## Pb$_{2}$SnTiO$_{6}$ (space group P4/mmm)
CHGNet 0.3.0+D3(BJ) (machine-learned potential) results
volume per atom: 13.1 Å^3/atom

## Ba$_{3}$SrH$_{6}$N$_{2}$Se$_{12}$ (space group P-6), under 8 GPa
PBE+D3(BJ) results
calculated E$_{g}$: 0.00 eV